OFR2 gives a neutral vacant Na site (Va_{Na}) in Na₂Pd₃O₄ in Immm (periodic cell with 36 atoms) (remark: doubtful) a total spin moment m_s of the cell of 0.294 Bohr magnetons and a maximum site-projected spin moment of 0.045 Bohr magnetons.

LDA gives a neutral vacant Ta site (Va_{Ta}) in Hf₂TaGe₂ in P4/mbm (periodic cell with 30 atoms) an average DOS within approximately ±0.4 eV of the Fermi level of 0.490 states/eV per atom.

PBEsol predicts that Ir3Rh5Sn4 in Pm has a K_0 of 221 GPa.

MS1 predicts that Na3Sr3Sb2Bi in P-62m (remark: doubtful: it includes the strain energy of another functional's geometry) has a heat of formation of -0.84 eV atom⁻¹.

LDA predicts that Zr₃S₂Se₃Te in Cm has a computed VBM–CBM gap of 0.00 eV.

PBEsol gives SrLa₂Sn₂ in P4/mbm (remark: without LO-TO splitting) a highest Γ-point phonon frequency of 146 cm^-1.

OFR2 gives the (100) surface of Ag5SF4 in I4/m (7.8 Å film) an average DOS within approximately ±0.2 eV of the Fermi level of 0.412 states/eV per atom.

r2SCAN predicts that InAu2Sb in P-6m2 has an a of 4.349 angstrom, a unit cell dimension c of 5.592 angstrom, a D_calc of 11.43 g/cm³, a nearest-neighbor distance averaged over all atoms of 2.824 angstrom and a minimum interatomic distance of 2.775 angstrom.

r2SCAN gives a neutral vacant Sn site (Va_{Sn}) (site 1 of 2) in Sn₂Si₆C₇Ge in R3m (periodic cell with 48 atoms) an average DOS within approximately ±0.4 eV of the Fermi level of 0.141 states/eV per atom.

vdW-DF-cx predicts that O-site P (P_{O}) in zircon-type lutetium orthovanadate in I4₁/amd (12.5% P doping) has a total spin moment m_s of the cell of 1 Bohr magnetons and a maximum site-projected spin moment of 0.669 Bohr magnetons.

r2SCAN gives a neutral Cd vacancy (next to 4 Se) in Mg2Cd4S3Se3 in P3m1 (48-atom cell) an average nearest-neighbor outward relaxation at the defect site of -0.138 angstrom and a largest displacement of a host atom of 0.140 angstrom.

PET-MAD-S 1.6+D3(BJ) (machine-learned potential) gives MoSeTe in Pnnm a cell volume per atom of 22.9 Å³ per atom.